Calculated properties

| Formula | Symmetry | Theory | Minimum optical phonon frequency ω_min at the Γ point (imaginary modes negative) [1/cm] |
|---|---|---|---|
| rubidium yttrium thallium selenide RbY2TlSe4 | P-6m2, No. 187 | MACE-MPA-0 (machine-learned potential) | 32.59 |